## Cs2CoCl4 [Pnma]
r2SCAN+U+rVV10 results
volume: 32.1 Å³ per atom

## WReSi [Pnma], spin polarization neglected
r2SCAN results
density: 15.30 g/cm³
cohesive energy: 6.75 eV/atom
states at Fermi level: 0.645 per eV per atom